First-principles data

La3 P1 Ru2 Zn2 (001) in I4/mmm, no. 139; PET-MAD, on structures that it relaxed and DFT didn't (remark: on the La side of (001), next to La and Ru); dissociative adsorption barrier of gas-phase N2 (MLIP, on MLIP-relaxed structures): 0.45 eV; dissociation barrier of adsorbed N2 (MLIP, on MLIP-relaxed structures): 1.27 eV; MLIP transition-state energy for N2 dissociation on MLIP-relaxed structures: 0.45 eV; dissociative adsorption energy of N2 with fragments on neighboring sites, relaxed and evaluated with a machine-learned potential: -1.30 eV